First-principles data

We ran HSE06 on r2SCAN geometries on an O atom (bonded to 2 In, 1 Ga and 1 Zn; 3.06 Å from the defect) at interstitial H (charge +1; as a hydroxyl; nearest metals Zn at 2.4 Å, In at 2.6 Å, In at 2.7 Å, In at 2.8 Å and In at 2.8 Å) in non-crystalline InGaZnO₄ formed by cooling at 3 kelvin per picosecond (remark: such values missed their lab check; a learned potential made the glass) and found that its ¹⁷O QCC (C_Q) is -2.83 MHz.